## amorphous HfO2 with 6.7 OH/nm², reaction C8H11O2Si* + H2O → C8H12O3Si + H* at a full inhibitor layer of trimethoxy(phenyl)silane (bound by SiPh(OMe)3 + H* → SiC8H11O2* + CH4O; 2.5 per nm²), 1.19 nm² surface unit cell, gas-phase pressure of 10 Pa
transition-state theory on ωB97M-V//r2SCAN+rVV10 results
remark: r2SCAN+rVV10 missed its lab check on layers' densities and losses; a higher saddle may lie on the way; one patch of a glass that a learned potential made; with estimated vibrations
log k (base 10, k in s⁻¹) for the surface reaction from the adsorbed state at 250 °C: -2.1

## pristine TiN(100), reaction Mo(CO)6 → Mo(CO)5* + CO* at a full inhibitor layer of ethanol (bound by EtOH → C2H5O* + ½ H2; 6.7 per nm²), 1.78 nm² periodic slab model
optB88-vdW//r2SCAN+rVV10 results
remark: not checked against measurements; from a constrained structure, not a true saddle; its electronic state is in doubt
activation barrier from the adsorbed state: 1.89 eV

## clean Ru(0001) surface, reaction [C4H9S]* + Ta(NtBu)(NMe2)3 → NMe2* + [C4H9S]Ta(NtBu)(NMe2)2 (Ta(NtBu)(NMe2)3 = (tert-butylimido)tris(dimethylamido)tantalum) at a full inhibitor layer of butanethiol (bound by BuSH → C4H9S* + ½ H2; 5.7 per nm²), less one molecule per cell,, 1.57 nm² periodic slab model
r2SCAN+rVV10 results
remark: not checked against measurements; from a constrained structure, not a true saddle
ΔE_TS (vs. separated reactants): 4.13 eV
activation barrier from the adsorbed state: 4.91 eV

## molybdenum (110) surface with an ordered (2×1) oxygen adlayer in three-fold hollows at half-monolayer coverage, tetrakis(dimethylamido)hafnium adsorbed on a full inhibitor layer of aniline (bound by aniline → C6H6N* + ½ H2; 3.9 per nm²), less one molecule per cell,, 1.82 nm² surface unit cell, gas-phase pressure of 10 Pa
transition-state theory on rev-vdW-DF2//r2SCAN+rVV10 results
remark: not checked against measurements; with estimated vibrations
lg θ_eq for molecular adsorption at 250 °C, with no reactions considered: -9.1

## clean Cu(111) surface, HfCl4 adsorbed on a full inhibitor layer of diethyl disulfide (bound by Et2S2 → 2 C2H5S*; 2.7 per nm²), less one molecule per cell,, 1.48 nm² periodic slab model
optB88-vdW//r2SCAN+rVV10 results
remark: not checked against measurements; the inhibitors move aside, over an unknown barrier; the reference layer relaxed to a lower form
molecular adsorption energy (negative if bound): -1.77 eV

## clean W(110) surface, reaction HfCl4 → HfCl3* + Cl* at a full inhibitor layer of bis(dimethylamino)dimethylsilane (bound by SiMe2(NMe2)2 → SiC4H12N* + C2H6N*; 1.3 per nm²), 1.48 nm² surface unit cell, gas-phase pressure of 10 Pa
transition-state theory on r2SCAN+rVV10 results
remark: not checked against measurements; from a constrained structure, not a true saddle; the inhibitors move aside, over an unknown barrier; the top may be a constrained point on the way into the layer; with estimated vibrations
Arrhenius activation energy referenced to the adsorbed state at 250 °C: 0.15 eV
log10 of the first-order pre-exponential factor for reaction of the adsorbed species in s⁻¹ at 250 °C: 11.6
log₁₀ of the forward reaction rate per surface site (s⁻¹) at 250 °C, back reaction ignored: 1.0

## amorphous SiO2 with 4.1 OH/nm², reaction O-[C3H9Si]* + ZrCp(NMe2)3 → O-Zr(C5H5)(NMe2)2* + [C3H9Si]NMe2 (ZrCp(NMe2)3 = (cyclopentadienyl)tris(dimethylamido)zirconium) at a full inhibitor layer of (dimethylamino)trimethylsilane (bound by SiMe3(NMe2) + H* → SiC3H9* + C2H7N; 2.8 per nm²), less one molecule per cell,, 1.45 nm² surface unit cell, gas-phase pressure of 10 Pa
transition-state theory on HSE06-D3(BJ)//r2SCAN+rVV10 results
remark: not checked against measurements; a higher saddle may lie on the way; from a constrained structure, not a true saddle; one patch of a glass that a learned potential made; the slab has a lower form; with estimated vibrations
log k (base 10, k in s⁻¹) for the surface reaction from the adsorbed state at 250 °C: -17.1

## bare (100)-oriented TiN relative to amorphous Si3N4 with surface group densities of 4.3 nm⁻² for NH2 and 4.3 nm⁻² for NH, initial uptake of (cyclopentadienyl)tris(dimethylamido)zirconium with no inhibitor, precursor supplied at 10 Pa
transition-state theory on r2SCAN+rVV10 (no better than guessing on published processes) results
remark: this method missed its lab check on sticking probabilities; first steps on ideal surfaces, not a film's selectivity; one patch of a glass that a learned potential made; the slab has a lower form; this approach missed its lab check on selectivity; uptake on TiN(100) may be too high
log₁₀ of the uptake-rate ratio of TiN(100) to Si3N4 at 150 °C: 1.3
log₁₀ of the uptake-rate ratio of TiN(100) to Si3N4 at 250 °C: 2.6
log₁₀ of the uptake-rate ratio of TiN(100) to Si3N4 at 350 °C: 3.3

## amorphous Al2O3 with 7.2 OH/nm², reaction O-H* + MoO2Cl2 → O-MoO2Cl* + HCl at a full inhibitor layer of (dimethylamino)dimethyl(octyl)silane (bound by SiMe2(nOct)(NMe2) + H* → SiC10H23* + C2H7N; 2.7 per nm²), less one molecule per cell,, 1.11 nm² surface unit cell, gas-phase pressure of 10 Pa
transition-state theory on ωB97M-V//r2SCAN+rVV10 results
remark: not checked against measurements; from a constrained structure, not a true saddle; one patch of a glass that a learned potential made; the slab has a lower form; the top may be a constrained point on the way into the layer; with estimated vibrations
log k (base 10, k in s⁻¹) for the surface reaction from the adsorbed state at 400 °C: 10.6
log10 of the reaction probability at 400 °C: -2.8